Computed values

Ca3AgZn (P21/m) by r²SCAN => crystallographic density Dx 3.36 g/cm^3, decomposition energy ΔEd (compound minus competing phases) 14 meV atom⁻¹, cohesive energy per atom 2.35 eV/atom, total density of states (TDOS) at EF 0.63 per eV per atom
KBa2O (Cmme) by r2SCAN+rVV10 => crystallographic density Dx 2.51 g/cm^3, decomposition energy ΔEd (compound minus competing phases) 23 meV atom⁻¹, cohesive energy per atom 3.45 eV/atom, total density of states (TDOS) at EF 0.67 per eV per atom
Cs2S3 (Cmc21) by r2SCAN+rVV10 => crystallographic density Dx 3.60 g/cm^3, decomposition energy ΔEd (compound minus competing phases) -38 meV atom⁻¹, cohesive energy per atom 3.18 eV/atom [experimental value: density 3.47 g/cm³]
CO2-III (Cmce) by rev-vdW-DF2 => crystallographic density Dx 1.64 g/cm^3, decomposition energy ΔEd (compound minus competing phases) 7 meV atom⁻¹ [experimental value: CO2 (dry ice, Pa-3): density 1560 kg/m³, or 1.56 g/cm³]
Sb3AsTe2 (C2/c) by r2SCAN+rVV10 => crystallographic density Dx 6.74 g/cm^3, decomposition energy ΔEd (compound minus competing phases) 126 meV atom⁻¹, cohesive energy per atom 2.69 eV/atom, total density of states (TDOS) at EF 0.55 per eV per atom
chalcopyrite AgAlSe2 by r²SCAN => crystallographic density Dx 4.94 g/cm^3, decomposition energy ΔEd (compound minus competing phases) -49 meV atom⁻¹, cohesive energy per atom 3.62 eV/atom [experimental value: density 5.07 g/cm³ (chalcopyrite, X-ray)]
Ag2ZnSnS4 (I-4) by r²SCAN => crystallographic density Dx 4.77 g/cm^3, decomposition energy ΔEd (compound minus competing phases) -12 meV atom⁻¹, cohesive energy per atom 3.28 eV/atom [experimental value: density 4.822 g/cm³ (pirquitasite, X-ray density, natural mineral)]
YScO3 (Ibca) by r²SCAN => crystallographic density Dx 4.51 g/cm^3, decomposition energy ΔEd (compound minus competing phases) 38 meV atom⁻¹, cohesive energy per atom 7.16 eV/atom [experimental value: YScO3 (perovskite, Pnma): density 4.931 g/cm³ (from unit-cell volume)]
Ag3SnTe3 (R-3) by r²SCAN => crystallographic density Dx 7.06 g/cm^3, decomposition energy ΔEd (compound minus competing phases) 34 meV atom⁻¹, cohesive energy per atom 2.79 eV/atom, total density of states (TDOS) at EF 0.27 per eV per atom
Ag2BeSnSe4 (I-4) by r²SCAN => crystallographic density Dx 5.59 g/cm^3, decomposition energy ΔEd (compound minus competing phases) 1 meV atom⁻¹, cohesive energy per atom 3.32 eV/atom
MgPd2Sb (Fm-3m) by r²SCAN => crystallographic density Dx 8.72 g/cm^3, decomposition energy ΔEd (compound minus competing phases) 31 meV atom⁻¹, cohesive energy per atom 3.71 eV/atom, total density of states (TDOS) at EF 0.30 per eV per atom
SrBiO3 (P21/c) by r²SCAN => crystallographic density Dx 7.39 g/cm^3, decomposition energy ΔEd (compound minus competing phases) -3 meV atom⁻¹, cohesive energy per atom 4.52 eV/atom
Zn2WO4 (C2/c) by r²SCAN => crystallographic density Dx 6.72 g/cm^3, decomposition energy ΔEd (compound minus competing phases) 92 meV atom⁻¹, cohesive energy per atom 4.94 eV/atom
CsCuSe2 (P21/c) by r²SCAN => crystallographic density Dx 5.08 g/cm^3, decomposition energy ΔEd (compound minus competing phases) 52 meV atom⁻¹, cohesive energy per atom 3.09 eV/atom
AgCuCdSiSe4 (Pc) by r²SCAN => crystallographic density Dx 5.44 g/cm^3, decomposition energy ΔEd (compound minus competing phases) 6 meV atom⁻¹, cohesive energy per atom 3.29 eV/atom
LaIrP (I41md) by r²SCAN => crystallographic density Dx 9.72 g/cm^3, decomposition energy ΔEd (compound minus competing phases) 36 meV atom⁻¹, cohesive energy per atom 6.13 eV/atom, total density of states (TDOS) at EF 0.54 per eV per atom
AgHg2BS4 (Pmn21) by r²SCAN => crystallographic density Dx 6.46 g/cm^3, decomposition energy ΔEd (compound minus competing phases) 29 meV atom⁻¹, cohesive energy per atom 3.00 eV/atom
MgAl6O10 (Cm) by r²SCAN => crystallographic density Dx 3.63 g/cm^3, decomposition energy ΔEd (compound minus competing phases) 38 meV atom⁻¹, cohesive energy per atom 6.29 eV/atom
TbHTe (P-6m2) by r²SCAN => crystallographic density Dx 8.09 g/cm^3, decomposition energy ΔEd (compound minus competing phases) -103 meV atom⁻¹
K5Sn2 (R-3m) by r2SCAN+rVV10 => crystallographic density Dx 2.72 g/cm^3, decomposition energy ΔEd (compound minus competing phases) 29 meV atom⁻¹, cohesive energy per atom 1.84 eV/atom, total density of states (TDOS) at EF 0.57 per eV per atom
Ba4Mo3O10 (Cmce), ISPIN = 1 by r²SCAN => crystallographic density Dx 6.38 g/cm^3, cohesive energy per atom 5.70 eV/atom, total density of states (TDOS) at EF 0.888 per eV per atom
SrZn2As2 (P-3m1) by r²SCAN => crystallographic density Dx 5.47 g/cm^3, decomposition energy ΔEd (compound minus competing phases) -91 meV atom⁻¹, cohesive energy per atom 2.90 eV/atom
Ba(BF4)2 (C2/m) by r²SCAN => crystallographic density Dx 3.73 g/cm^3, decomposition energy ΔEd (compound minus competing phases) -87 meV atom⁻¹, cohesive energy per atom 5.45 eV/atom
Li4Mo3O8 (C2) by r2SCAN+U => crystallographic density Dx 4.55 g/cm^3, decomposition energy ΔEd (compound minus competing phases) 68 meV atom⁻¹
HfTiO4 (P2/c), ISPIN = 1 by r²SCAN => crystallographic density Dx 7.26 g/cm^3, cohesive energy per atom 7.28 eV/atom [experimental value: HfTiO4 (Pbcn): density 7.21 g/cm³]
Hf3Se2 (I4/mmm) by optB86b-vdW => crystallographic density Dx 11.00 g/cm^3, decomposition energy ΔEd (compound minus competing phases) 37 meV atom⁻¹, total density of states (TDOS) at EF 0.33 per eV per atom
Ti2Sn3O10 (P21) by r²SCAN => crystallographic density Dx 5.92 g/cm^3, decomposition energy ΔEd (compound minus competing phases) 23 meV atom⁻¹, cohesive energy per atom 5.60 eV/atom
Hf2Pd2In (P4/mbm) by r²SCAN => crystallographic density Dx 12.06 g/cm^3, decomposition energy ΔEd (compound minus competing phases) 9 meV atom⁻¹, cohesive energy per atom 5.38 eV/atom, total density of states (TDOS) at EF 0.47 per eV per atom
VAu5 (C2/m) by r²SCAN => crystallographic density Dx 16.68 g/cm^3, decomposition energy ΔEd (compound minus competing phases) 44 meV atom⁻¹, cohesive energy per atom 3.68 eV/atom, total density of states (TDOS) at EF 0.40 per eV per atom
CeHf3O8 (P1) by r²SCAN => crystallographic density Dx 9.43 g/cm^3, decomposition energy ΔEd (compound minus competing phases) 56 meV atom⁻¹, cohesive energy per atom 7.54 eV/atom
ScHf5Si4 (Amm2) by r²SCAN => crystallographic density Dx 9.61 g/cm^3, decomposition energy ΔEd (compound minus competing phases) 29 meV atom⁻¹, cohesive energy per atom 6.26 eV/atom, total density of states (TDOS) at EF 0.75 per eV per atom
Mg2CdZn2Te5 (C2) by r2SCAN+rVV10 => crystallographic density Dx 4.92 g/cm^3, decomposition energy ΔEd (compound minus competing phases) 12 meV atom⁻¹, cohesive energy per atom 2.80 eV/atom